An O atom (bonded to 2 Ga and 1 Zn; 3.92 Å from the defect) at an O vacancy (charge 0; the missing O was bonded to 1 Ga and 3 Zn; nearest metals Zn at 1.7 Å, Zn at 1.8 Å, Ga at 1.8 Å, Zn at 2.6 Å and In at 3.4 Å) in amorphous form of InGaZnO₄ was studied in HSE06 on r2SCAN geometries (remark: such values missed their lab check; a learned potential made the glass), where its ¹⁷O quadrupole coupling C_Q (eQV_zz/h) equals 3.66 MHz.